Simulation summary

| formula | space group | method | result |
|---|---|---|---|
| rutile-type WO2 | - | PET-MAD-S 1.6 (machine-learned potential) | Voigt–Reuss–Hill shear modulus 152.2 GPa; Hill-averaged Young's modulus 385.5 GPa; elastic stiffness coefficient c11 420.5 GPa; elastic stiffness coefficient c12 325.4 GPa; elastic stiffness coefficient c13 126.9 GPa; elastic stiffness coefficient c33 493.9 GPa |
| cubic ZrMnCoAl | F-43m, no. 216 | SevenNet-0 (machine-learned potential) | Voigt–Reuss–Hill shear modulus 29.40 GPa; Hill-averaged Young's modulus 82.18 GPa; elastic stiffness coefficient c11 151.0 GPa; elastic stiffness coefficient c12 125.5 GPa; elastic stiffness coefficient c44 50.88 GPa; Poisson's ratio from the Hill-averaged bulk and shear moduli 0.398 |